With rev-vdW-DF2, we obtain for an ordered monolayer of the phosphonic acid C6H7O3P (R-PO(OH)2 → RPO3H* + H*, R = phenyl, H* on a surface anion) on clean monoclinic HfO2(-111) (remark: this kind of calculation missed its lab check; at one density or more, a proton has passed between the heads, so the equation gives their average form; at one density or more, protons moved, so the layer isn't quite the equation's product) a more stable of the coverages 2.29 and 4.58 by energy per molecule of 2.29 molecules/nm².

With BEEF-vdW on rev-vdW-DF2 geometries, we obtain for an ordered monolayer of the phosphonic acid C10H6F17O3P (R-PO(OH)2 → RPO3H* + ½ H2, R = 1H,1H,2H,2H-perfluorodecyl) on clean copper (100) surface (remark: this kind of calculation missed its lab check) a most favourable monolayer density in terms of energy per molecule (of 2.25, 2.63 and 3.16) of 2.63 molecules/nm².